delafossite copper indium oxide; r2SCAN; rms displacement along one axis at 0 K (Cu) 0.050 Å; rms displacement along one axis at 0 K (In) 0.034 Å; rms displacement along one axis at 0 K (O) 0.053 Å
Ag3NbTe2Se2 (space group Cmm2, orthorhombic); r²SCAN+rVV10; rms displacement along one axis at 0 K (Ag) 0.050 Å; rms displacement along one axis at 0 K (Nb) 0.037 Å; rms displacement along one axis at 0 K (Te) 0.043 Å; rms displacement along one axis at 0 K (Se) 0.046 Å
GaGeO3 (space group P-31m); r2SCAN; rms displacement along one axis at 0 K (Ga) 0.036 Å; rms displacement along one axis at 0 K (Ge) 0.034 Å; rms displacement along one axis at 0 K (O) 0.052 Å
Zr2NiP2 (space group P6_3/mmc, hexagonal); r2SCAN; rms displacement along one axis at 0 K (Zr) 0.036 Å; rms displacement along one axis at 0 K (Ni) 0.040 Å; rms displacement along one axis at 0 K (P) 0.043 Å
KCuO (space group I4/mmm, tetragonal); r2SCAN; rms displacement along one axis at 0 K (K) 0.061 Å; rms displacement along one axis at 0 K (Cu) 0.049 Å; rms displacement along one axis at 0 K (O) 0.063 Å
HfVGe (space group P4/nmm, tetragonal); r2SCAN; rms displacement along one axis at 0 K (Hf) 0.029 Å; rms displacement along one axis at 0 K (V) 0.039 Å; rms displacement along one axis at 0 K (Ge) 0.035 Å
CaTa4O11 (space group P6322); r2SCAN; rms displacement along one axis at 0 K (Ca) 0.051 Å; rms displacement along one axis at 0 K (Ta) 0.027 Å; rms displacement along one axis at 0 K (O) 0.055 Å
Y3ONTe2 (space group Pnma, orthorhombic); r2SCAN; rms displacement along one axis at 0 K (Y) 0.039 Å; rms displacement along one axis at 0 K (O) 0.055 Å; rms displacement along one axis at 0 K (N) 0.055 Å; rms displacement along one axis at 0 K (Te) 0.039 Å